{"formula": "Y-Ir-Au compound Y₄Ir₃Au", "sg": "P4/mmm", "xc": "r2SCAN", "wavelength (dip in reflectance) [nm]": 420, "reflectance (dip in reflectance) [%]": 36}
{"formula": "V-Mo-Cr compound V₅Mo₄Cr", "sg": "P4/mmm", "xc": "r2SCAN", "wavelength (dip in reflectance) [nm]": 420, "reflectance (dip in reflectance) [%]": 56}
{"formula": "Ba2IrIn6", "sg": "P-3m1", "xc": "r2SCAN", "wavelength (dip in reflectance) [nm]": 480, "reflectance (dip in reflectance) [%]": 50}
{"formula": "yttrium scandium hafnium nitride YSc₂HfN₄", "sg": "P2/m", "xc": "r2SCAN", "wavelength (dip in reflectance) [nm]": 640, "reflectance (dip in reflectance) [%]": 1}
{"formula": "CeOsSi", "sg": "P4/nmm", "xc": "r2SCAN", "wavelength (dip in reflectance) [nm]": 510, "reflectance (dip in reflectance) [%]": 40}
{"formula": "scandium nickel aluminum germanide Sc₃NiAl₃Ge₂", "sg": "P6̄2m", "xc": "r2SCAN", "wavelength (dip in reflectance) [nm]": 400, "reflectance (dip in reflectance) [%]": 46}
{"formula": "Ti2Co3Si", "sg": "P63/mmc", "xc": "r2SCAN", "wavelength (dip in reflectance) [nm]": 630, "reflectance (dip in reflectance) [%]": 55}
{"formula": "perovskite LiEuH₃", "xc": "r2SCAN", "wavelength (dip in reflectance) [nm]": 470, "reflectance (dip in reflectance) [%]": 13}
{"formula": "Se1 Si1 Zr1", "sg": "P4/nmm", "xc": "r2SCAN", "wavelength (dip in reflectance) [nm]": 740, "reflectance (dip in reflectance) [%]": 37}
{"formula": "cesium palladium chloride CsPd₂Cl₈", "sg": "P2/m", "xc": "r2SCAN+rVV10", "wavelength (dip in reflectance) [nm]": 410, "reflectance (dip in reflectance) [%]": 21}
{"formula": "strontium zinc bismuth nitride Sr₂ZnBiN", "sg": "P4/mmm", "xc": "r2SCAN", "wavelength (dip in reflectance) [nm]": 570, "reflectance (dip in reflectance) [%]": 33}
{"formula": "calcium palladium antimonide Ca₂PdSb₂", "sg": "C2/m", "xc": "r2SCAN+rVV10", "wavelength (dip in reflectance) [nm]": 740, "reflectance (dip in reflectance) [%]": 38}
{"formula": "Ba-Pd-Ga-Sn compound BaPd₂GaSn", "sg": "P4/nmm", "xc": "r2SCAN", "wavelength (dip in reflectance) [nm]": 670, "reflectance (dip in reflectance) [%]": 67}
{"formula": "Ba-Rh-In compound BaRh₃In₂", "sg": "P6/mmm", "xc": "r2SCAN", "wavelength (dip in reflectance) [nm]": 700, "reflectance (dip in reflectance) [%]": 53}
{"formula": "Sc-Ru-Au compound Sc₈Ru₂Au", "sg": "Imm2", "xc": "r2SCAN", "wavelength (dip in reflectance) [nm]": 460, "reflectance (dip in reflectance) [%]": 48}
{"formula": "In1 Sb2 Te1", "sg": "P4/mmm", "xc": "r2SCAN+rVV10", "wavelength (dip in reflectance) [nm]": 530, "reflectance (dip in reflectance) [%]": 66}
{"formula": "zirconium silver oxide Zr₃AgO", "sg": "Pm3̄m", "xc": "r2SCAN", "wavelength (dip in reflectance) [nm]": 650, "reflectance (dip in reflectance) [%]": 52}
{"formula": "CaAg2Ge", "sg": "Cm", "xc": "r2SCAN", "wavelength (dip in reflectance) [nm]": 510, "reflectance (dip in reflectance) [%]": 48}
{"formula": "LaAsS", "sg": "I4/mmm", "xc": "r2SCAN", "wavelength (dip in reflectance) [nm]": 400, "reflectance (dip in reflectance) [%]": 20}
{"formula": "Sc2In2S", "sg": "R-3m", "xc": "r2SCAN", "wavelength (dip in reflectance) [nm]": 450, "reflectance (dip in reflectance) [%]": 44}
{"formula": "Y-Au-In compound Y₂Au₂In", "sg": "P4/mbm", "xc": "r2SCAN", "wavelength (dip in reflectance) [nm]": 540, "reflectance (dip in reflectance) [%]": 45}
{"formula": "Na-Hg-In compound Na₂HgIn₃", "sg": "Pmm2", "xc": "r2SCAN", "wavelength (dip in reflectance) [nm]": 420, "reflectance (dip in reflectance) [%]": 60}
{"formula": "magnesium platinum oxide MgPt₂O₆", "sg": "P3̄1m", "xc": "r2SCAN", "wavelength (dip in reflectance) [nm]": 600, "reflectance (dip in reflectance) [%]": 14}
{"formula": "MoRuZn", "sg": "I4mm", "xc": "r2SCAN", "wavelength (dip in reflectance) [nm]": 560, "reflectance (dip in reflectance) [%]": 52}